| Formula | Symmetry | System | Method | Result |
|---|---|---|---|---|
| tetragonal PtRuMn₆O₂ | No. 123 | - | revTPSS | density of states within about 0.2 eV of the Fermi level 0.701 states/eV per atom; spin polarisation near the Fermi level 23.17 %; largest spin moment on one atom 3.358 μB |
| rock-salt zirconium nitride | - | under biaxial strain of -0.75% in the (001) plane | AM05 | density of states within about 0.2 eV of the Fermi level 0.321 states/eV per atom; mean Fermi velocity 10.44 10⁵ m/s; energy relative to the unstrained cell 2.910 meV/atom; mean in-plane stress, positive in tension -5.134 GPa |